First-principles data

DFT-PBEsol predicts that cubic Ca₃MgSe₄ (Pm-3m) has a bulk modulus of 54 GPa. DFT-PBEsol predicts that tetragonal AgCa₂In (P4/mmm) has a bulk modulus of 40 GPa. SevenNet-0 (machine-learned potential) gives orthorhombic AlAsGa₂P₂ (Imm2) a bulk modulus of 75 GPa. hybrid DFT (HSE06) predicts that tetragonal AuGe₂Zr (P4/nmm) has a bulk modulus of 127 GPa. PET-OMAD-S (machine-learned potential) gives Sn3BiSbSe6 (P312) a bulk modulus of 41 GPa. SOGGA predicts that monoclinic BiIn₂SbTe₄ (P2/m) has a bulk modulus of 42 GPa. PET-MAD-S 1.6 (machine-learned potential) predicts that monoclinic SSe₄Sr₆Te (C2/m) has a bulk modulus of 44 GPa. hybrid DFT (HSE06) gives trigonal ordered Sn₀.₅Si₀.₅Pb₃ (P3m1) a bulk modulus of 34 GPa. PET-MAD-S 1.6 (machine-learned potential) gives tetragonal Ir₂LaZr₂ (I4/mmm) a bulk modulus of 115 GPa. DFT (r2SCAN) gives Fe8B3C (P422) (remark: doubtful) a bulk modulus of 244 GPa. DFT-PBEsol gives Hg2SiSe4 (I-4) a bulk modulus of 35 GPa. PET-OMAD-S (machine-learned potential) predicts that BaGaAs (P3m1) has a bulk modulus of 43 GPa. DFT-PBEsol gives hexagonal Cd₃N₂ (P6₃/mmc) a bulk modulus of 108 GPa. MACE-MPA-0 (machine-learned potential) predicts that rhombohedral In₂NV₂ (R-3m) (remark: doubtful: the cell is unstable against strain in DFT) has a bulk modulus of 94 GPa. MACE-MPA-0 (machine-learned potential) predicts that rhombohedral BeHg₄S₄Se (R3m) has a bulk modulus of 52 GPa. PET-MAD-S 1.6+D3(BJ) (machine-learned potential) predicts that hexagonal BeKP (P-6m2) has a bulk modulus of 50 GPa. hybrid DFT (HSE06) gives orthorhombic ordered CrSn₁.₅Ge₀.₅ (Amm2) a bulk modulus of 123 GPa. vdW-DF-C09 predicts that AgBrCl (P21/m) has a bulk modulus of 26 GPa. hybrid DFT (HSE06) predicts that Sr2Cu (I4/mmm) has a bulk modulus of 18 GPa. MACE-MPA-0 (machine-learned potential) gives triclinic RbSe₃SiTl (P1) a bulk modulus of 11 GPa. SevenNet-0 (machine-learned potential) predicts that tetragonal CrIrTa₂ (P4/mmm) has a bulk modulus of 239 GPa. DFT-PBEsol predicts that trigonal Al₂Ge₂O₈Sr (P-3) has a bulk modulus of 88 GPa. PET-OMAD-S+D3(BJ) (machine-learned potential) gives rhombohedral ordered AsSbS₁.₅Se₁.₅ (R3m) a bulk modulus of 47 GPa. DFT (r2SCAN) gives cubic Au₂HfMg (Fm-3m) a bulk modulus of 136 GPa. PET-MAD-S 1.6 (machine-learned potential) gives orthorhombic As₄BiGa₄In (Imm2) a bulk modulus of 56 GPa. DFT-PBEsol gives CaRu2GeP (I4mm) a bulk modulus of 129 GPa. MACE-MPA-0 (machine-learned potential) gives tetragonal PtRh₂Ru (P4/mmm) a bulk modulus of 291 GPa. PET-MAD-S 1.6 (machine-learned potential) gives trigonal Al₂InN₂P (P3m1) a bulk modulus of 127 GPa. DFT-PBEsol gives orthorhombic AsGaInN (Pmn2₁) a bulk modulus of 94 GPa. SevenNet-0 (machine-learned potential) predicts that rhombohedral Al₄As₄BSb (R3m) has a bulk modulus of 66 GPa. DFT-PBEsol predicts that trigonal GaSbSr (P3m1) has a bulk modulus of 41 GPa. MACE-MPA-0 (machine-learned potential) gives tetragonal Cu₃RuTi₄ (P4mm) a bulk modulus of 144 GPa.